Simulation summary

Crystal  Space group  Theory  Result
Ba3Pd2Ag7  R-3m, #166  DFT-r2SCAN  unscreened plasma energy of free electrons 3.49 eV; least unscreened plasma energy over polarisations 3.37 eV; lowest plasmon 8.19 eV; plasmonic quality −ε1/ε2 at 633 nm 0.46; sunlight absorbed by an opaque piece 39 %; daylight through a 10 nm film 39 %
YAu3Zn2  P6_3/mmc, #194  DFT-r2SCAN  unscreened plasma energy of free electrons 5.57 eV; lowest plasmon 11.79 eV; plasmonic quality −ε1/ε2 at 633 nm 0.78; sunlight absorbed by an opaque piece 30 %; daylight through a 10 nm film 30 %; width of hyperbolic range 0.00 eV
YMnB  P4/nmm, #129  r2SCAN+rVV10  unscreened plasma energy of free electrons 3.59 eV; least unscreened plasma energy over polarisations 3.33 eV; lowest plasmon 14.17 eV; sunlight absorbed by an opaque piece 50 %; daylight through a 10 nm film 38 %; width of hyperbolic range 0.00 eV
ScMgPd  P-62m, #189  DFT-r2SCAN  unscreened plasma energy of free electrons 3.30 eV; least unscreened plasma energy over polarisations 2.67 eV; lowest plasmon 10.45 eV; plasmonic quality −ε1/ε2 at 633 nm 0.82; sunlight absorbed by an opaque piece 35 %; daylight through a 10 nm film 37 %
Zr2WNi  P4/mmm, #123  DFT-r2SCAN  unscreened plasma energy of free electrons 4.74 eV; least unscreened plasma energy over polarisations 4.42 eV; lowest plasmon 19.31 eV; plasmonic quality −ε1/ε2 at 633 nm 0.08; sunlight absorbed by an opaque piece 38 %; daylight through a 10 nm film 20 %
Hf3O  P6_322, #182  DFT-r2SCAN  unscreened plasma energy of free electrons 2.78 eV; least unscreened plasma energy over polarisations 2.01 eV; lowest plasmon 14.45 eV; sunlight absorbed by an opaque piece 49 %; daylight through a 10 nm film 26 %; width of hyperbolic range 0.00 eV
Sr2Ge2Si  C2/m, #12  DFT-r2SCAN  unscreened plasma energy of free electrons 2.26 eV; least unscreened plasma energy over polarisations 1.57 eV; lowest plasmon 12.70 eV; sunlight absorbed by an opaque piece 55 %; daylight through a 10 nm film 35 %; width of hyperbolic range 0.00 eV
Ni3CoSe8  C2/m  r2SCAN+rVV10  unscreened plasma energy of free electrons 3.21 eV; least unscreened plasma energy over polarisations 2.84 eV; lowest plasmon 21.18 eV; plasmonic quality −ε1/ε2 at 633 nm 0.12; sunlight absorbed by an opaque piece 42 %; daylight through a 10 nm film 22 %
ScNi3Ge2  P6_3/mmc, #194  DFT-r2SCAN  unscreened plasma energy of free electrons 4.73 eV; least unscreened plasma energy over polarisations 2.75 eV; lowest plasmon 17.45 eV; plasmonic quality −ε1/ε2 at 633 nm 0.27; sunlight absorbed by an opaque piece 39 %; daylight through a 10 nm film 34 %
ScCr2B6  P6/mmm, #191  DFT-r2SCAN  unscreened plasma energy of free electrons 3.05 eV; least unscreened plasma energy over polarisations 2.90 eV; lowest plasmon 22.65 eV; sunlight absorbed by an opaque piece 47 %; daylight through a 10 nm film 23 %; width of hyperbolic range 0.00 eV
TiTa2Au  P4mm  DFT-r2SCAN  unscreened plasma energy of free electrons 4.72 eV; least unscreened plasma energy over polarisations 4.08 eV; lowest plasmon 17.80 eV; plasmonic quality −ε1/ε2 at 633 nm 0.11; sunlight absorbed by an opaque piece 38 %; daylight through a 10 nm film 24 %
Nb7Fe3B8  P6/mmm, #191  DFT-r2SCAN  unscreened plasma energy of free electrons 2.67 eV; least unscreened plasma energy over polarisations 2.57 eV; lowest plasmon 22.39 eV; sunlight absorbed by an opaque piece 43 %; daylight through a 10 nm film 21 %; width of hyperbolic range 0.00 eV
Ti4C2O  C2/m, #12  DFT-r2SCAN  unscreened plasma energy of free electrons 3.04 eV; least unscreened plasma energy over polarisations 2.35 eV; lowest plasmon 14.67 eV; sunlight absorbed by an opaque piece 49 %; daylight through a 10 nm film 31 %; width of hyperbolic range 0.00 eV
ordered SrIn0.8Ga0.2  P4/mmm, #123  DFT-r2SCAN  unscreened plasma energy of free electrons 5.43 eV; least unscreened plasma energy over polarisations 5.32 eV; lowest plasmon 10.15 eV; plasmonic quality −ε1/ε2 at 633 nm 0.98; sunlight absorbed by an opaque piece 33 %; daylight through a 10 nm film 39 %
Ag2MgGaTe4  I-4, #82  r2SCAN+rVV10  unscreened plasma energy of free electrons 2.37 eV; lowest plasmon 13.74 eV; sunlight absorbed by an opaque piece 74 %; daylight through a 10 nm film 71 %; width of hyperbolic range 0.00 eV; mean interband ε2 from 800 to 2500 nm 5.1
LiRh3  Imm2, #44  DFT-r2SCAN  unscreened plasma energy of free electrons 6.61 eV; least unscreened plasma energy over polarisations 4.97 eV; lowest plasmon 9.24 eV; plasmonic quality −ε1/ε2 at 633 nm 0.59; sunlight absorbed by an opaque piece 24 %; daylight through a 10 nm film 12 %
Sc6RuAs2  P-62m  DFT-r2SCAN  unscreened plasma energy of free electrons 1.68 eV; lowest plasmon 15.56 eV; plasmonic quality −ε1/ε2 at 633 nm 0.01; sunlight absorbed by an opaque piece 50 %; daylight through a 10 nm film 41 %; mean interband ε2 from 800 to 2500 nm 34
NiPdPtAl  Pmmm, #47  DFT-r2SCAN  unscreened plasma energy of free electrons 4.57 eV; least unscreened plasma energy over polarisations 4.15 eV; lowest plasmon 17.91 eV; plasmonic quality −ε1/ε2 at 633 nm 0.24; sunlight absorbed by an opaque piece 37 %; daylight through a 10 nm film 17 %
V4AlC3 MAX phase  P63/mmc  DFT-r2SCAN  unscreened plasma energy of free electrons 2.49 eV; least unscreened plasma energy over polarisations 1.43 eV; lowest plasmon 13.18 eV; sunlight absorbed by an opaque piece 43 %; daylight through a 10 nm film 20 %; width of hyperbolic range 0.00 eV
LaZr2Pt2  I4/mmm, #139  DFT-r2SCAN  unscreened plasma energy of free electrons 4.43 eV; least unscreened plasma energy over polarisations 4.06 eV; lowest plasmon 12.69 eV; sunlight absorbed by an opaque piece 45 %; daylight through a 10 nm film 25 %; width of hyperbolic range 0.00 eV
Ti2Ru3Ge  Cmmm, #65  DFT-r2SCAN  unscreened plasma energy of free electrons 1.88 eV; least unscreened plasma energy over polarisations 1.37 eV; lowest plasmon 12.35 eV; sunlight absorbed by an opaque piece 45 %; daylight through a 10 nm film 12 %; width of hyperbolic range 0.00 eV
Mg3Pt7  C2/m  DFT-r2SCAN  unscreened plasma energy of free electrons 3.92 eV; least unscreened plasma energy over polarisations 3.17 eV; lowest plasmon 23.64 eV; plasmonic quality −ε1/ε2 at 633 nm 0.32; sunlight absorbed by an opaque piece 34 %; daylight through a 10 nm film 21 %
V4AlC2  Cmcm, #63  DFT-r2SCAN  unscreened plasma energy of free electrons 3.07 eV; least unscreened plasma energy over polarisations 2.08 eV; lowest plasmon 22.63 eV; sunlight absorbed by an opaque piece 44 %; daylight through a 10 nm film 20 %; width of hyperbolic range 0.00 eV
Ni7GaBi2As2  I4/mmm, #139  DFT-r2SCAN  unscreened plasma energy of free electrons 4.37 eV; least unscreened plasma energy over polarisations 2.51 eV; lowest plasmon 17.29 eV; plasmonic quality −ε1/ε2 at 633 nm 0.44; sunlight absorbed by an opaque piece 32 %; daylight through a 10 nm film 22 %
VCo9Al2  P4/mmm, #123  DFT-r2SCAN  unscreened plasma energy of free electrons 3.44 eV; least unscreened plasma energy over polarisations 2.41 eV; lowest plasmon 17.45 eV; plasmonic quality −ε1/ε2 at 633 nm 0.35; sunlight absorbed by an opaque piece 36 %; daylight through a 10 nm film 20 %
Ti6ZnTe2  P-62m, #189  DFT-r2SCAN  unscreened plasma energy of free electrons 1.55 eV; least unscreened plasma energy over polarisations 1.33 eV; lowest plasmon 17.60 eV; plasmonic quality −ε1/ε2 at 633 nm 0.01; sunlight absorbed by an opaque piece 43 %; daylight through a 10 nm film 25 %
Ti3PdAl4  P4/mmm  DFT-r2SCAN  unscreened plasma energy of free electrons 3.94 eV; least unscreened plasma energy over polarisations 3.76 eV; lowest plasmon 16.85 eV; plasmonic quality −ε1/ε2 at 633 nm 0.09; sunlight absorbed by an opaque piece 43 %; daylight through a 10 nm film 28 %
LaRhAuAl2  P4/nmm, #129  DFT-r2SCAN  unscreened plasma energy of free electrons 3.82 eV; least unscreened plasma energy over polarisations 3.18 eV; lowest plasmon 13.27 eV; plasmonic quality −ε1/ε2 at 633 nm 0.13; sunlight absorbed by an opaque piece 41 %; daylight through a 10 nm film 27 %
Ti4SiN2S  P-6m2, #187  DFT-r2SCAN  unscreened plasma energy of free electrons 4.45 eV; least unscreened plasma energy over polarisations 2.60 eV; lowest plasmon 16.59 eV; plasmonic quality −ε1/ε2 at 633 nm 0.23; sunlight absorbed by an opaque piece 40 %; daylight through a 10 nm film 24 %
Y2Co2SnC  Immm  DFT-r2SCAN  unscreened plasma energy of free electrons 3.30 eV; least unscreened plasma energy over polarisations 2.75 eV; lowest plasmon 15.01 eV; sunlight absorbed by an opaque piece 50 %; daylight through a 10 nm film 31 %; width of hyperbolic range 0.00 eV
BaCa4Mg  P4/mmm  DFT-r2SCAN  unscreened plasma energy of free electrons 3.04 eV; least unscreened plasma energy over polarisations 1.83 eV; lowest plasmon 8.23 eV; plasmonic quality −ε1/ε2 at 633 nm 1.3; sunlight absorbed by an opaque piece 33 %; daylight through a 10 nm film 57 %
MgAg5Ga2  I4/mmm, #139  DFT-r2SCAN  unscreened plasma energy of free electrons 7.93 eV; least unscreened plasma energy over polarisations 7.73 eV; lowest plasmon 9.28 eV; plasmonic quality −ε1/ε2 at 633 nm 3.0; sunlight absorbed by an opaque piece 17 %; daylight through a 10 nm film 39 %